With r²SCAN, we obtain for the (1 0 1) facet of Fe-Al compound Fe₂Al in I4/mmm (d_slab = 13.6 Å) a density of electronic states g(E) within roughly 0.2 eV on either side of the Fermi level of 0.538 states/eV per atom, a spin polarization near E_F of -33.05 % and a largest single-site spin moment (m_max) of 2.946 Bohr magnetons.